r²SCAN+D4 gives Ga₂TeS [P6₃mc] a conduction-band effective mass of 0.21 mₑ.
r²SCAN gives In₂Rh₄NbTa₃ [Amm2] (-0.8% isotropic strain within the (010) plane) a lowest optical phonon frequency at Γ (imaginary shown as negative) of 56.04 cm⁻¹.
r²SCAN gives zinc-blende InSb [F-43m] (+2.4% uniaxial strain along [001]) a mass per unit volume of 5.530 g/cc, a ⟨dNN⟩ of 2.847 Å, a shortest In–neighbor distance in the first coordination shell of 2.847 Å, a longest In–neighbour distance in the first coordination sphere of 2.847 Å and a mean lateral strain ε_lat of -0.758 %. In the lab, unstrained InSb (F-43m) shows a density of 5.77 g/cm³ (300 K).
r²SCANh gives ScPS₂ [Cm] a theoretical direct gap Eg,dir of 1.807 eV.